## monoclinic FeSe₅TeV₂ (Cm, No. 8), on the lattice of FeV2TeS5
r2SCAN+rVV10 results
theoretical Eg: 0.00 eV

## orthorhombic nickel selenate (NiSeO₄) (Cmcm, No. 63)
HISS results
remark: not the ground state
theoretical Eg: 5.62 eV

## Ca5Pt4 (C2/m), +2.25% biaxial strain in the (001) plane
DFT (LDA) results
theoretical Eg: 0.00 eV

## orthorhombic ClGaSe (Pmmn, No. 59)
DFT (r2SCAN) results
theoretical Eg: 0.75 eV

## trigonal CaCu₂Se₂ (P3̄m1, No. 164), on the lattice of CaCu2S2
DFT (r2SCAN) results
theoretical Eg: 1.68 eV

## Cu3NbO4 (I-42m)
mBJ results
theoretical Eg: 0.60 eV

## dimorphite (tetraarsenic trisulfide), -0.5% biaxial strain in the (001) plane
HSE06+D3 results
theoretical Eg: 2.96 eV

## tetragonal Ge₂NpRh₂ (I4/mmm, No. 139), +1.5% uniaxial strain along [001]
DFT (LDA) results
theoretical Eg: 0.00 eV

## trigonal HfSe₆Te₂Zr₃ (P3m1, No. 156), at 4.5 GPa
N12-SX results
theoretical Eg: 0.00 eV

## tetragonal NbV₅W₄ (P4/mmm, No. 123)
DFT (LDA) results
theoretical Eg: 0.00 eV

## tetragonal niobium tetrafluoride (NbF₄) (I4/mmm, No. 139), +1% biaxial strain in the (001) plane
r2SCAN+D3(BJ) results
theoretical Eg: 0.00 eV

## HfPtSe4 (P1)
rev-vdW-DF2 results
theoretical Eg: 0.41 eV

## rhombohedral OPZr₃ (R3̄, No. 148), R-3 order with 25% unlike pairs
DFT (PBEsol) results
theoretical Eg: 0.00 eV

## tetragonal LaN₄Rb₂Re (I4̄, No. 82)
DFT (r2SCAN) results
theoretical Eg: 2.21 eV

## C2H3AuClN (P21/m), at 1.5 GPa
GW (G0W0 from r2SCAN) results
theoretical Eg: 5.14 eV

## orthorhombic Co₅FePt₆ (Immm, No. 71)
TASK results
theoretical Eg: 0.00 eV